Simulation summary

K<sub>3</sub>P(10-10) [P6<sub>3</sub>/mmc] on Pr<sub>2</sub>O<sub>3</sub>(0001) [P-3m1] / r2SCAN+rVV10 with HSE06 band edges (remark: 4f levels left out) / valence band discontinuity ΔE<sub>v</sub> (positive if higher in K<sub>3</sub>P) 2.70 eV / conduction band discontinuity ΔE<sub>c</sub> (positive if higher in K<sub>3</sub>P) -1.62 eV